Calculated properties

Formula	Theory	Remark	ΔE (surface-bond-breaking vs lowest-energy intact configuration) [eV]
W_3 cluster on the clean TiC(100) surface	r2SCAN+rVV10	this method missed its lab check; reactions weren't searched for, so a lower one may exist	-0.44
4-atom platinum nucleus on the clean distorted cubic TaN(100) surface	PBEsol	a soft, vacancy-free slab, unlike the real crystal; the same calculation in r2SCAN+rVV10 missed its lab check; reactions weren't searched for, so a lower one may exist	-0.89
a 3-atom Pd cluster on bare tetragonal W2N(001), of the β-Mo2N type	PBEsol	the surface is metastable, as it has a lower form; the same calculation in r2SCAN+rVV10 missed its lab check; reactions weren't searched for, so a lower one may exist	-0.47
Mo 4-atom cluster on α-cristobalite SiO₂(101) with 4.9 F per square nanometre	r2SCAN+rVV10	this method missed its lab check; reactions weren't searched for, so a lower one may exist	-0.55
a 5-atom Ti cluster on TiN(111), with a full layer of O in the places of the next N	r2SCAN+rVV10	an idealized termination; this method missed its lab check; reactions weren't searched for, so a lower one may exist	-1.26
Mn_6 on clean monoclinic HfO₂(-111)	r2SCAN+rVV10	this method missed its lab check; reactions weren't searched for, so a lower one may exist	0.06
Mo_3 on bare CoSi₂(111) terminated by a Si-Co-Si trilayer	r2SCAN+rVV10	this method missed its lab check; reactions weren't searched for, so a lower one may exist	-2.40
Mo_6 cluster on the clean GaN(10-10) surface	r2SCAN+rVV10	this method missed its lab check; reactions weren't searched for, so a lower one may exist	0.06
W_3 on bare wz-ZnO(10-10)	r2SCAN+rVV10	this method missed its lab check; reactions weren't searched for, so a lower one may exist	-3.26
W3 cluster on Ti(0001)	PBEsol	the slab's magnetism may be an artefact; the same calculation in r2SCAN+rVV10 missed its lab check; reactions weren't searched for, so a lower one may exist	-0.89
cluster of 2 Co atoms on a WS₂ monolayer	r2SCAN+rVV10	this method missed its lab check; reactions weren't searched for, so a lower one may exist	-1.09
Ru_5/1T-SnS₂ (monolayer)	r2SCAN+rVV10	this method missed its lab check; reactions weren't searched for, so a lower one may exist	-3.78
Ni5 cluster on Al(111)	r2SCAN+rVV10	this method missed its lab check; reactions weren't searched for, so a lower one may exist	-3.54
cluster of 6 Ti atoms on a WSe₂ monolayer	r2SCAN+rVV10	this method missed its lab check; reactions weren't searched for, so a lower one may exist	-1.69
a 5-atom Mo cluster on bare RuO2(110)	PBEsol	the slab's magnetism may be an artefact; the same calculation in r2SCAN+rVV10 missed its lab check; reactions weren't searched for, so a lower one may exist	-4.72
cluster of 4 Pd atoms on Ru(0001) precovered with 0.25 ML of O at hcp sites in a (2×2) pattern	r2SCAN+rVV10	the slab's magnetism may be an artefact; this method missed its lab check; reactions weren't searched for, so a lower one may exist	-0.35
Co_3/1T-HfS₂ (monolayer)	r2SCAN+rVV10	this method missed its lab check; reactions weren't searched for, so a lower one may exist	-0.38
a 4-atom Co cluster on monolayer 1T-PtSe2	r2SCAN+rVV10	this method missed its lab check; reactions weren't searched for, so a lower one may exist	-5.04
cluster of 5 Ti atoms on the clean β-Mo₂N(001) surface	PBEsol	the same calculation in r2SCAN+rVV10 missed its lab check; reactions weren't searched for, so a lower one may exist	-1.65
cluster of 2 Mo atoms on a MoSe₂ monolayer	r2SCAN+rVV10	this method missed its lab check; reactions weren't searched for, so a lower one may exist	-2.80
Mo4 cluster on Rh(111)	PBEsol	the same calculation in r2SCAN+rVV10 missed its lab check; reactions weren't searched for, so a lower one may exist	-0.90
Cu_2 cluster on the clean InP(110) surface	r2SCAN+rVV10	this method missed its lab check; reactions weren't searched for, so a lower one may exist	-0.50
Pt_2 supported on CH₃-passivated Si(111), every top-layer Si atom capped by a single CH₃	r2SCAN+rVV10	this method missed its lab check; reactions weren't searched for, so a lower one may exist	-2.60
3-atom Mo cluster on a free-standing MoS₂ monolayer with 1/16 of the top-layer S atoms removed	r2SCAN+rVV10	this method missed its lab check; reactions weren't searched for, so a lower one may exist	-2.08